First-principles data

At the r2SCAN meta-GGA level, an In atom (bonded to 5 O; 3.22 Å from the defect) at an O vacancy (charge 0; the missing O was bonded to 3 In; nearest metals In at 1.7 Å, In at 2.0 Å, In at 2.2 Å, In at 3.2 Å and In at 3.3 Å) in a-In-Ga-O (cation ratio In:Ga = 2:1) (remark: not checked against measurements; a learned potential made the glass; with the core hole its sign may differ) shows an In 1s binding energy shift in the initial-state approximation, relative to the In mean in the pristine film of 0.34 eV and an initial-state In 1s core-level binding energy shift relative to the same atom in the defect-free structure of 0.11 eV.

According to HSE06 hybrid DFT, P on S's site in Ge4SeS3 [P-1] (an ordered alloy, on the 2i site with 3 Ge neighbours at a mean 2.44 Å, with the pure elements as reservoirs) (remark: not checked against measurements) has a formation energy for E_F in the middle of the band gap of 0.86 eV, a favored charge state for the Fermi level at the gap center of -1 e, a formation energy (charge +1, Fermi level at VBM) of 1.51 eV, a formation energy (charge 0, Fermi level at VBM) of 1.51 eV and a formation energy (charge -1, Fermi level at VBM) of 1.68 eV.

At the r2SCAN molecular dynamics level, the Si primary knock-on atom (PKA) in SiO₂ (silica) (α-quartz type, PKA coordinated by 4 O, 180-atom supercell, 0 K, recoil direction [0.27 -1 0.73 -0.64], 49° from the direction to a bonded neighbor, impact parameter 1.2 Å with the O atom 3.3 Å ahead, PKA energy 35.7 eV, single trajectory) shows an instantaneous KE of the primary recoil (t = 414.07 fs) of 0.13 eV.

According to LAK on r2SCAN+rVV10 geometries, chlorine-doped 2H-WS₂ (P63/mmc) at a doping level of 3.7×10²⁰ atoms/cm³ (1% S-site substitution) (bulk layered host, neutral dopants in periodic supercell geometry, lattice held at undoped r2SCAN+rVV10 values, site sym. m, w/o SOC) (remark: not checked against measurements; another form is close in energy, and other methods may prefer it) has a height of the conduction valley at 0.25 of the K-to-H distance above the conduction band minimum in the pristine host of 0.163 eV and a shift on doping of the conduction valley located 0.25 of the way from K to H relative to the conduction band minimum of 0.025 eV.

At the LC-ωPBE-D3(BJ)/SMD//B3LYP-D4 level, Si-O bond breaking by F⁻(aq) in SiO₂ modeled as a Si(OH)₂F-OSiH₃ cluster (1 extra explicit H2O, 1 M etchant, associative mechanism) (remark: this method missed its lab check; with so few waters the barrier may be far off) shows a Gibbs free energy barrier at 25 °C (largest rise from the reactants or any preceding minimum) of 67.5 kJ mol⁻¹ and a log10 k (Eyring, per bond, k in s⁻¹, 25 °C, 1 M etchant) of 1.0.

At the HSE06 ΔSCF on r2SCAN+rVV10 geometries level, an N atom (in a molecule with no bond to the surface; bonded to H and 2 C; accepting an H bond from O, donating an H bond to O) of intact adsorbed HNMe2 on Si(100)-(2×1):H,OH with one of each on every dimer and all OH along the same edge of the row (areal coverage of 0.85 per square nanometer) (remark: the surface is metastable, as it has a lower form) shows a N 1s binding energy (referenced to the vacuum level of the adsorbate-free surface, calibrated to one measured line) of 404.25 eV.

At the r2SCAN+rVV10 on r2SCAN geometries level, cleavage on the (101) plane of TiO2 [I41/amd] (anatase structure, cut between atomic planes 1.18 Å apart, with O outermost on both sides) (remark: not checked against measurements) shows an ideal work of separation W_sep to create two unrelaxed surfaces of 3.17 J/m2 and a rigid-block cohesive strength estimated at the separation of maximum traction in r2SCAN of 26.2 GPa.

According to LAK on r2SCAN geometries, InAlP₂ (P-4m2) with 3.12% of the P sites occupied by Te (6.8×10²⁰ cm⁻³) (chemically ordered alloy, periodic neutral impurities, r2SCAN lattice of the undoped host, spin-orbit coupling neglected) (remark: not checked against measurements) has a Fermi level position above the conduction band edge of the undoped host in the rigid-band approximation (RBA) at the same electron count of 0.248 eV and a N(E_F) of the undoped host with rigid bands filled to the same electron concentration of 5.2e+21 per eV per cm³.